Compound  Space group  Case  Method  Remark  Result
V₂Ba₂O₅  P4/mmm  -  HSE06  -  density of states N(E) averaged over approximately EF ± 0.4 eV 0.383 states/eV per atom
RuTa₂  P-3m1  niobium on the tantalum site (Nb_Ta) (next to 5 Ru and 3 Ta), substitution level 1/24  r2SCAN  -  density of states N(E) averaged over approximately EF ± 0.4 eV 0.436 states/eV per atom
V₂Y₂O₇  Fd-3m  magnesium on the vanadium site (Mg_V), substitution level 1/8  r2SCAN  -  density of states N(E) averaged over approximately EF ± 0.4 eV 0.189 states/eV per atom; DOS spin polarization near EF 99.79 %; net spin magnetic moment per cell 5 μ_B; largest atomic spin magnetic moment 0.835 μ_B
Al₃Au₄La₂Si  P-4m2  neutral antisite silicon on the gold sublattice (Si_Au) (site 1 of 3), supercell of 30 atoms  HSE06  -  density of states N(E) averaged over approximately EF ± 0.4 eV 0.343 states/eV per atom
NiCo₅B₂  C2  -  HISS  -  density of states N(E) averaged over approximately EF ± 0.4 eV 0.183 states/eV per atom; DOS spin polarization near EF -0.92 %; largest atomic spin magnetic moment 2.102 μ_B
ZnHf₃O  Cmcm  indium on the zinc site (In_Zn), substitution level 1/6  vdW-DF-cx  -  density of states N(E) averaged over approximately EF ± 0.4 eV 0.592 states/eV per atom
CoTaSi  Pnma  germanium on the silicon site (Ge_Si), substitution level 1/8  r²SCAN+SOC  -  density of states N(E) averaged over approximately EF ± 0.4 eV 0.404 states/eV per atom
YSnSi  Fdd2  -  HISS  -  density of states N(E) averaged over approximately EF ± 0.4 eV 0.336 states/eV per atom
Au₂MnNb  P4/mmm  -  r2SCAN  -  density of states N(E) averaged over approximately EF ± 0.4 eV 0.575 states/eV per atom; largest atomic spin magnetic moment 4.059 μ_B
AlAu₂Y₃  P4/mmm  neutral aluminum vacancy (V_Al), supercell of 24 atoms  WC  -  density of states N(E) averaged over approximately EF ± 0.4 eV 0.745 states/eV per atom
In8N3As5  I-4m2  S substituting for As (site 2 of 2), 1 in 10  PBEsol  -  density of states N(E) averaged over approximately EF ± 0.4 eV 0.114 states/eV per atom
MgSc14Hf  P4/mmm  -  PBEsol  -  density of states N(E) averaged over approximately EF ± 0.4 eV 1.659 states/eV per atom
NiIr₂  Pnma  neutral iridium vacancy (V_Ir) (site 2 of 2), supercell of 24 atoms  PBEsol  -  density of states N(E) averaged over approximately EF ± 0.4 eV 1.375 states/eV per atom
NiZr₄S₈  C2/m  -  BEEF-vdW  -  density of states N(E) averaged over approximately EF ± 0.4 eV 0.358 states/eV per atom
Al₆Cu₅Ni  Cmmm  -  r2SCAN  -  density of states N(E) averaged over approximately EF ± 0.4 eV 0.207 states/eV per atom
In₂Pt₃  P6₃/mmc  silver on the indium site (Ag_In) (site 2 of 3), substitution level 1/16  r2SCAN  -  density of states N(E) averaged over approximately EF ± 0.4 eV 0.333 states/eV per atom
Mo₃TiS₆Se₂  Pm  neutral molybdenum vacancy (V_Mo) (site 3 of 3), supercell of 24 atoms  vdW-DF-C09  doubtful: the cell, or its vacuum, may be too small for this result  density of states N(E) averaged over approximately EF ± 0.4 eV 0.509 states/eV per atom
Al₄CuNi₃  Pmmm  -  rev-vdW-DF2  -  density of states N(E) averaged over approximately EF ± 0.4 eV 0.332 states/eV per atom
Sn₄Zn  C2/c  neutral tin vacancy (V_Sn), supercell of 30 atoms  PBEsol  -  density of states N(E) averaged over approximately EF ± 0.4 eV 0.479 states/eV per atom
Ag₂CaSr₂  P4/mbm  lanthanum on the strontium site (La_Sr), substitution level 1/12  HISS  -  density of states N(E) averaged over approximately EF ± 0.4 eV 0.607 states/eV per atom
AlGa₂Mn₃  P2/m  -  LDA  -  density of states N(E) averaged over approximately EF ± 0.4 eV 0.646 states/eV per atom; DOS spin polarization near EF -24.26 %; largest atomic spin magnetic moment 2.418 μ_B
SnCu₂Au₂  I4mm  platinum on the gold site (Pt_Au) (10-fold site), substitution level 1/10  r²SCAN+SOC  -  density of states N(E) averaged over approximately EF ± 0.4 eV 0.313 states/eV per atom
ScPd2Ag  P4/mmm  -  optPBE-vdW  doubtful: the average over energy may be far from the value at the Fermi level itself, and can even change the other way  density of states N(E) averaged over approximately EF ± 0.4 eV 0.677 states/eV per atom
Si3CGe2  P3m1  Sb substituting for Ge (site 1 of 2), 1 in 8  r²SCAN+rVV10  -  density of states N(E) averaged over approximately EF ± 0.4 eV 0.149 states/eV per atom